DFT results

Ba2Ca2SiGeS8 (Pm)
functional: AM05
remark: doubtful: it includes the strain energy of another functional's geometry
formation energy referenced to the P21/m phases of BaCaGeS<sub>4</sub> and BaCaSiS<sub>4</sub>: 0.913 meV/atom